Within GGA-PBEsol, the (010) orthorhombic WTi surface in Cmmm, No. 65 (6.8 Å film) is found to have an electronic density of states near the Fermi level (within about 0.2 eV) of 1.544 states/eV per atom.

Within r²SCAN, the (110) monoclinic Cu2Co surface in C2/m, No. 12 (7.1 Å film) is found to have a work function of 4.18 eV.

An ultrathin sheet of tetradymite-type Bi2Te2Se (1 layer) was studied in HSEsol, where its electron affinity equals 4.58 eV.

A neutral Se vacancy (next to 2 Mg and 2 Zn) in MgZn4Se3Te2 in Cm (30-atom cell) was studied in r²SCAN, where its avg. 1NN radial relaxation around the defect (+ outward, − inward) equals -0.320 Å and its maximum host-atom displacement equals 0.932 Å.

Within SevenNet-l3i5+D3(BJ) (machine-learned potential), Si incorporated on the Al sublattice (SiAl) (site 3 of 5) in rhombohedral ordered AlP0.4As0.6 in R3m, No. 160 (1 in 15) is found to have a substitution energy of 1.03 eV.

Within LDA, Se substituting for N (site 1 of 2) in Hf3CN2 in P6322 (25% Se) is found to have an electronic density of states near the Fermi level (within about 0.4 eV) of 0.244 states/eV per atom.

Within GGA-PBE, the (11-20) hexagonal CoRh surface in P-6m2, No. 187 (3.9 Å film) is found to have an electronic density of states near the Fermi level (within about 0.2 eV) of 1.368 states/eV per atom, a spin polarisation near the Fermi level of -13.91 % and a maximum site-projected spin moment of 2.067 μ_B.

Within r²SCAN, the (0001) surface of hcp Li in P63/mmc (15.0 Å film) is found to have an electronic density of states near the Fermi level (within about 0.2 eV) of 0.473 states/eV per atom.

Experiment gives TiO2 (phase not stated) an electron affinity of 3.9 eV. Within LDA, the (001) alpha-PbO2-type titanium dioxide surface (9.8 Å film) is found to have an electron affinity of 4.75 eV.

Experimentally, ZnSnAs2 (chalcopyrite, I-42d) has a density of 5.53 g/cm³ (pycnometric). Within GGA-PBE, ZnSnAs2 in P3m1 is found to have a lattice parameter a of 4.192 Å, a c lattice constant of 6.900 Å, a ρ of 5.281 g/cc, an average nearest-neighbor distance of 2.544 Å and a closest atom–atom distance of 2.460 Å.

The (11-20) surface of CoCu in R-3m (8.6 Å film) was studied in AM05, where its electronic density of states near the Fermi level (within about 0.2 eV) equals 1.064 states/eV per atom, its spin polarisation near the Fermi level equals -65.48 % and its maximum site-projected spin moment equals 1.825 μ_B.

Within PBE+D3(BJ), L10 AgAu in P4/mmm is found to have a ρ × λ parallel to the c axis of 9.938 10⁻¹⁶ Ω m² and an enthalpy of mixing ΔH_mix with respect to pure Fm-3m gold and Fm-3m silver of -63.27 meV/atom.